We ran DFT (PBE) on VO2 in Fm-3m and found that its relative energy vs. the I4/mmm polymorph is 351.8 meV/atom, its Poisson's ratio (Voigt–Reuss–Hill average) is 0.319, its speed of sound (longitudinal, polycrystalline) is 8.831 km/s, its speed of sound (shear waves, polycrystal) is 4.554 km/s and its θD from elastic constants is 732.1 K. As measured, VO2 (phase not stated) has a Debye temperature of 750 K (150 to 300 K, calorimetric, heat capacity).